Ti₂CoAl₃ (P6₃/mmc, No. 194) / DFT (r2SCAN) / nearest-neighbour Co–Al distance 2.46 Å / nearest-neighbour Ti–Al distance 2.87 Å
La₆As₃SeS₂ (C2/m, No. 12) / r²SCAN+rVV10 / nearest-neighbour La–As distance 3.00 Å / nearest-neighbour La–S distance 3.01 Å / nearest-neighbour La–Se distance 3.06 Å
C₃₀H₃₂N₂ (P-1, No. 2) / r²SCAN+rVV10 / nearest-neighbour C–H distance 1.08 Å / NN C–C separation 1.39 Å / nearest-neighbour C–N distance 1.46 Å
ScRuSb2 (P4/nmm) / DFT (r2SCAN) / nearest-neighbour Ru–Sb distance 2.61 Å / nearest-neighbour Sc–Ru distance 3.04 Å / NN Sb–Sb separation 3.06 Å
Mg₅ZnIn₄ (P4/mmm, No. 123) / DFT (r2SCAN) / nearest-neighbour Mg–Zn distance 2.85 Å / nearest-neighbour Mg–In distance 3.16 Å
C₁₂H₈N₄O₉ (P-1, No. 2) / r²SCAN+rVV10 / nearest-neighbour H–O distance 1.02 Å / nearest-neighbour H–N distance 1.03 Å / nearest-neighbour C–H distance 1.08 Å / nearest-neighbour C–O distance 1.22 Å / nearest-neighbour O–N distance 1.23 Å / NN C–C separation 1.37 Å
Cs₂Pu₃O₈(SeO₃)₂ (P-1, No. 2) / r²SCAN+U / nearest-neighbour Se–O distance 1.69 Å / nearest-neighbour Pu–O distance 1.76 Å / nearest-neighbour Cs–O distance 3.02 Å
Hf3V2Ge3 (P63/mcm) / DFT (r2SCAN) / NN V–V separation 2.62 Å / nearest-neighbour Hf–Ge distance 2.68 Å
La₃Pd₆Zn₂Al (P-3m1, No. 164) / DFT (r2SCAN) / nearest-neighbour Pd–Al distance 2.55 Å / nearest-neighbour Pd–Zn distance 2.68 Å / nearest-neighbour La–Pd distance 2.95 Å
Ba₃Mg₂In₄ (C2/m, No. 12) / DFT (r2SCAN) / nearest-neighbour Mg–In distance 2.97 Å / nearest-neighbour Ba–Mg distance 3.62 Å / nearest-neighbour Ba–In distance 3.63 Å
Ba₂PdBi₃ (Pmm2, No. 25) / r²SCAN+rVV10 / nearest-neighbour Pd–Bi distance 2.70 Å / NN Bi–Bi separation 3.11 Å / nearest-neighbour Ba–Bi distance 3.56 Å / nearest-neighbour Ba–Pd distance 3.57 Å
TiFeRhGe (F-43m) / DFT (r2SCAN) / nearest-neighbour Fe–Ge distance 2.59 Å / nearest-neighbour Ti–Fe distance 2.59 Å / nearest-neighbour Ti–Rh distance 2.59 Å
MgAu₂F₈ (C2/m, No. 12) / r²SCAN+rVV10 / nearest-neighbour Au–F distance 1.91 Å / nearest-neighbour Mg–F distance 1.96 Å
C₁₇H₁₅NS (P2₁, No. 4) / r²SCAN+rVV10 / nearest-neighbour C–H distance 1.08 Å / nearest-neighbour C–N distance 1.28 Å / NN C–C separation 1.38 Å / nearest-neighbour C–S distance 1.71 Å
SrAg₂SnSe₃S (P1, No. 1) / r²SCAN+rVV10 / nearest-neighbour Sn–S distance 2.41 Å / nearest-neighbour Ag–S distance 2.50 Å / nearest-neighbour Sn–Se distance 2.53 Å / nearest-neighbour Ag–Se distance 2.57 Å / nearest-neighbour Sr–Se distance 3.25 Å
TaNb₅Ru₆ (Cmmm, No. 65) / DFT (r2SCAN) / nearest-neighbour Nb–Ru distance 2.67 Å / nearest-neighbour Ta–Ru distance 2.67 Å
Mg₄Hf (I4/mmm, No. 139) / DFT (r2SCAN) / nearest-neighbour Mg–Hf distance 3.13 Å / NN Mg–Mg separation 3.13 Å
RuBr₂Cl₂ (Cmmm, No. 65) / r²SCAN+rVV10 / nearest-neighbour Ru–Cl distance 2.26 Å / nearest-neighbour Ru–Br distance 2.52 Å
CrTi₃Sn₂(PO₄)₆ (R3, No. 146) / r²SCAN+U / nearest-neighbour P–O distance 1.50 Å / nearest-neighbour Ti–O distance 1.86 Å / nearest-neighbour Cr–O distance 1.92 Å / nearest-neighbour Sn–O distance 2.24 Å
Ba₈RhAu₂Zn (P2/m, No. 10) / DFT (r2SCAN) / nearest-neighbour Ba–Rh distance 3.06 Å / nearest-neighbour Ba–Au distance 3.28 Å / nearest-neighbour Ba–Zn distance 3.34 Å
Ba₂Rh₄InSn₃ (P-4m2, No. 115) / DFT (r2SCAN) / nearest-neighbour Rh–Sn distance 2.66 Å / nearest-neighbour Rh–In distance 2.71 Å / nearest-neighbour Ba–Rh distance 3.53 Å
La3Zn2 (P4/mmm) / DFT (r2SCAN) / nearest-neighbour La–Zn distance 3.21 Å / NN La–La separation 3.70 Å
Co₆OF₁₁ (P1, No. 1) / r²SCAN+U / nearest-neighbour Co–O distance 1.74 Å / nearest-neighbour Co–F distance 1.98 Å
RbCe(SO4)2·H2O (P21/c) / r²SCAN+U / nearest-neighbour H–O distance 0.97 Å / nearest-neighbour S–O distance 1.47 Å / nearest-neighbour Ce–O distance 2.43 Å / nearest-neighbour Rb–O distance 2.87 Å